DFT results

| formula | symmetry | case | method | E$_{strained}$ − E$_{unstrained}$ [meV atom⁻¹] | uniaxial stress (tension positive) [GPa] |
|---|---|---|---|---|---|
| C$_2$Cr$_3$Mo$_2$ | C2/m | +2.4% strain applied along the [100] axis | SevenNet-l3i5 (machine-learned potential) | 4.539 | 5.580 |